{"formula": "Co2NbGa", "sg": "P4/mmm", "xc": "r²SCAN+rVV10", "mass per unit volume [g/cm^3]": 8.91, "decomposition energy (negative if stable) [meV/atom]": 178, "atomisation energy per atom [eV/atom]": 5.12, "DOS(EF) [per eV per atom]": 0.40}
{"formula": "Sc2BC2", "sg": "I4/mmm", "xc": "r²SCAN", "mass per unit volume [g/cm^3]": 3.50, "decomposition energy (negative if stable) [meV/atom]": -21, "atomisation energy per atom [eV/atom]": 6.60, "DOS(EF) [per eV per atom]": 0.35}
{"formula": "ZrSn2Se4", "sg": "Pbam, #55", "xc": "r²SCAN+rVV10", "mass per unit volume [g/cm^3]": 5.37, "decomposition energy (negative if stable) [meV/atom]": 38, "atomisation energy per atom [eV/atom]": 4.30}
{"formula": "Rb2CuVS4", "sg": "Fddd", "xc": "r²SCAN", "mass per unit volume [g/cm^3]": 3.19, "decomposition energy (negative if stable) [meV/atom]": -24, "atomisation energy per atom [eV/atom]": 3.95}
{"formula": "SrB4O7", "sg": "Pmn2_1, #31", "xc": "r²SCAN", "mass per unit volume [g/cm^3]": 4.01, "decomposition energy (negative if stable) [meV/atom]": -24, "atomisation energy per atom [eV/atom]": 6.69, "lab value": "density 4.01 g/cm³ (orthorhombic, single crystal)"}
{"formula": "UB4", "sg": "P4/mbm, #127", "xc": "r²SCAN", "mass per unit volume [g/cm^3]": 9.25, "decomposition energy (negative if stable) [meV/atom]": -111, "atomisation energy per atom [eV/atom]": 6.61, "DOS(EF) [per eV per atom]": 0.11, "lab value": "density 9.38 g/cm³ (tetragonal, theoretical density), cohesive energy 6.36 eV per atom (tetragonal, atomization energy from thermochemical data at 298 K)"}
{"formula": "CuGa3As2Te2", "sg": "P-4m2, #115", "xc": "r²SCAN+rVV10", "mass per unit volume [g/cm^3]": 5.70, "decomposition energy (negative if stable) [meV/atom]": 16, "atomisation energy per atom [eV/atom]": 3.40}
{"formula": "Hf2Ge", "sg": "Pnma, #62", "xc": "r²SCAN", "mass per unit volume [g/cm^3]": 12.16, "decomposition energy (negative if stable) [meV/atom]": 130, "atomisation energy per atom [eV/atom]": 6.12, "DOS(EF) [per eV per atom]": 0.59}